DFT results

LDA run on BiO₆Sr₂Ta (space group Pmm2, no. 25) (remark: doubtful) finished: hole conductivity effective mass (directional harmonic mean) = 1.147 m_e
LDA run on Ga₃O₁₂Sc₃W (space group R3, no. 146), at the lattice parameters of In₃Ga₃WO₁₂ finished: hole conductivity effective mass (directional harmonic mean) = 2.696 m_e
PBEsol run on Sc4InN5 (space group Immm), +2.4% uniaxial strain along [001] finished: hole conductivity effective mass (directional harmonic mean) = 0.455 m_e, energy relative to the unstrained structure = 6.683 meV atom⁻¹, tension-positive uniaxial stress = 7.862 GPa
PBE run on Sr3Ti2SnO9 (space group P4/mmm), +1.5% biaxial strain in the (001) plane (remark: doubtful) finished: hole conductivity effective mass (directional harmonic mean) = 1.227 m_e
SCC-DFTB (tight binding) run on BC8 C, ε_biax = +1.2% in the (110) plane finished: hole conductivity effective mass (directional harmonic mean) = 0.634 m_e [experimental value: C (diamond, Fd-3m): hole mass = 1.1 m_e (single crystal, 1e+16 carriers per cm³, 300 K, type IIb, p-type, optical)]
rev-vdW-DF2 run on BrGa₂P (space group P6̄m2, no. 187) finished: hole conductivity effective mass (directional harmonic mean) = 0.826 m_e
PBE+D3(BJ) run on MoSSe (space group P6̄m2, no. 187), ε_biax = -0.75% in the (0001) plane finished: hole conductivity effective mass (directional harmonic mean) = 0.836 m_e, energy relative to the unstrained structure = 1.843 meV atom⁻¹, mean in-plane normal stress in the tension-positive convention = -1.936 GPa
PBE+D3 run on Hg₄PbS₅ (space group Imm2, no. 44), ε_biax = -2% in the (100) plane finished: hole conductivity effective mass (directional harmonic mean) = 1.965 m_e
PBE run on Ge₃N₈Si₃ (space group C2, no. 5), ε_biax = -1.2% in the (010) plane (remark: doubtful) finished: hole conductivity effective mass (directional harmonic mean) = 1.394 m_e
r²SCAN run on O₉Te₂V₂ (space group Fdd2, no. 43), ε_biax = +1.5% in the (001) plane (remark: doubtful) finished: hole conductivity effective mass (directional harmonic mean) = 2.679 m_e
r²SCAN run on As₄Au₃La₃ (space group I4̄3d, no. 220) finished: hole conductivity effective mass (directional harmonic mean) = 1.237 m_e
PBEsol run on CdTe₂Zn (space group P3m1, no. 156), ε_biax = -0.8% in the (0001) plane finished: hole conductivity effective mass (directional harmonic mean) = 0.203 m_e, energy relative to the unstrained structure = 1.242 meV atom⁻¹, mean in-plane normal stress in the tension-positive convention = -0.712 GPa
LDA run on Na₂NbO₆V (space group Fm3̄m, no. 225) (remark: doubtful) finished: hole conductivity effective mass (directional harmonic mean) = 1.503 m_e
optB88-vdW run on Sc2InAl2N5 (space group I4/mmm), +2% uniaxial strain along [001] (remark: doubtful) finished: hole conductivity effective mass (directional harmonic mean) = 0.331 m_e
r²SCAN+rVV10 run on As4S3Te3 (space group R3m) finished: hole conductivity effective mass (directional harmonic mean) = 0.246 m_e
LAK run on Al₂AsInP₂ (space group P3m1, no. 156), strained +2.25% in shear between [11̄00] and [112̄0] finished: hole conductivity effective mass (directional harmonic mean) = 0.301 m_e, energy relative to the unstrained structure = 1.789 meV atom⁻¹, shear stress τ = 1.074 GPa
PBEsol run on BiSbTe₃, two-dimensional (2D) nanosheet, in-plane ε_xx = ε_yy = +0.5% finished: hole conductivity effective mass (directional harmonic mean) = 0.488 m_e, energy relative to the unstrained structure = 0.351 meV atom⁻¹, mean normal membrane stress (tension positive) = 0.362 N/m
PBE run on CaCdMo₂O₈ (space group I4̄, no. 82) (remark: doubtful) finished: hole conductivity effective mass (directional harmonic mean) = 2.226 m_e
vdW-DF2 run on GeO₆Ti₂ (space group C2, no. 5) (remark: doubtful) finished: hole conductivity effective mass (directional harmonic mean) = 3.550 m_e
r²SCAN run on Cd₂SeTe (space group Cm, no. 8), uniaxially strained by -1.5% along [010] finished: hole conductivity effective mass (directional harmonic mean) = 0.243 m_e, energy relative to the unstrained structure = 1.036 meV atom⁻¹, tension-positive uniaxial stress = -0.624 GPa
optB88-vdW run on S₂SeZn₃ (space group P3m1, no. 156), ε_biax = +1.5% in the (0001) plane finished: hole conductivity effective mass (directional harmonic mean) = 0.385 m_e, energy relative to the unstrained structure = 3.673 meV atom⁻¹, mean in-plane normal stress in the tension-positive convention = 1.920 GPa
PBEsol run on AlAs₄GaIn₂ (space group Pmm2, no. 25), ε_biax = -2.4% in the (100) plane (remark: doubtful: the gap is so narrow that the bands may be inverted) finished: hole conductivity effective mass (directional harmonic mean) = 0.063 m_e
GFN1-xTB (tight binding) run on C₅Si₄Sn (space group R3m, no. 160) finished: hole conductivity effective mass (directional harmonic mean) = 1.161 m_e, Hill-averaged shear modulus G_H = 121.5 GPa, Young's modulus (Voigt–Reuss–Hill average) = 303.0 GPa, single-crystal elastic constant C11 = 396.0 GPa, single-crystal elastic constant C12 = 126.9 GPa
MS2 run on GeMgN₂ (space group P3m1, no. 156) (remark: doubtful) finished: hole conductivity effective mass (directional harmonic mean) = 0.420 m_e
PBE run on BaPbTi2O6 (space group Pmm2), +3% biaxial strain in the (100) plane, other dimensions held (remark: doubtful) finished: hole conductivity effective mass (directional harmonic mean) = 1.492 m_e
PBE run on Cd4Zn2Se3Te3 (space group Cm), -3.6% uniaxial strain along [010] finished: hole conductivity effective mass (directional harmonic mean) = 0.126 m_e, energy relative to the unstrained structure = 6.183 meV atom⁻¹, tension-positive uniaxial stress = -1.728 GPa
PBEsol run on C-type O₃Y₂, ε_biax = +2.4% in the (001) plane (remark: doubtful) finished: hole conductivity effective mass (directional harmonic mean) = 1.745 m_e
PBEsol run on As₄Cd₂KRbY₂ (space group Cm, no. 8), ε_biax = +1.5% in the (001) plane finished: hole conductivity effective mass (directional harmonic mean) = 0.353 m_e, energy relative to the unstrained structure = 2.681 meV atom⁻¹, mean in-plane normal stress in the tension-positive convention = 1.133 GPa
PBEsol run on Ca₂O₆PtZr (space group C2/m, no. 12) finished: hole conductivity effective mass (directional harmonic mean) = 2.713 m_e
rSCAN run on defect chalcopyrite CdGa₂Se₄, ε_biax = -2% in the (001) plane finished: hole conductivity effective mass (directional harmonic mean) = 0.339 m_e
r²SCAN run on LiTaN2 (space group R-3m) finished: hole conductivity effective mass (directional harmonic mean) = 0.374 m_e
PBEsol run on LaO₁₂Pb₃Ta₃ (space group R3m, no. 160), uniaxially strained by +1% along [0001] finished: hole conductivity effective mass (directional harmonic mean) = 0.849 m_e, energy relative to the unstrained structure = 0.616 meV atom⁻¹, tension-positive uniaxial stress = 1.607 GPa